DFT results

Crystal; System; Theory; Remark; C_Q(¹⁷O) [MHz]
a-InGaZnO₄ at a low density of 5.24 g/cm³; "O atom (bonded to 1 In, 1 Ga and 1 Zn; 3.63 Å from the defect) at an O vacancy (charge 0; the missing O was bonded to 2 In and 2 Zn; nearest metals In at 1.8 Å, In at 2.2 Å, Zn at 2.5 Å and Zn at 2.6 Å)"; LAK on r2SCAN geometries; "such values missed their lab check; a learned potential made the glass"; 4.63